First-principles data

crystal	space group	system	functional	formation enthalpy [eV/atom]	observed
Hf3S5	P-1, no. 2	-	r2SCAN+rVV10	-1.80	-
L12 HfPt3	-	-	r2SCAN	-1.15	HfPt3 (P63/mmc): formation enthalpy = -513 kJ/mol (298 K)
CoFeSe3	R3c	-	r2SCAN+rVV10	-0.26	-
Sn7Ge3	P1	-	r2SCAN	0.03	-
Fe3Co4Sn	P4/mmm, no. 123	-	r2SCAN	-0.12	-
CsAu	Fm-3m, no. 225	-	r2SCAN	-0.32	-
LiV2MoRh4Sb4	P-42m, no. 111	-	r2SCAN	-0.45	-
Co2NiPt	P4/mmm, no. 123	-	r2SCAN	-0.10	-
NbRuIn2Sn3	Fmmm, no. 69	-	r2SCAN	-0.08	-
Zr3PbC2	P63/mmc, no. 194	without spin polarization	r2SCAN	-0.88	-
Ni2CrOsO6	R-3, no. 148	-	r2SCAN+U	-1.45	-
TiMo2In	P42/mmc, no. 131	-	r2SCAN	0.02	-
Fe9Ni2Pt5	P4/mmm, no. 123	-	r2SCAN	-0.24	-
TlBaF5	Pnma, no. 62	-	r2SCAN+rVV10	-3.03	-
NiTi5P2S4	Pmma, no. 51	-	r2SCAN	-1.39	-
YCu3O6	P6/mmm, no. 191	-	r2SCAN	-1.25	-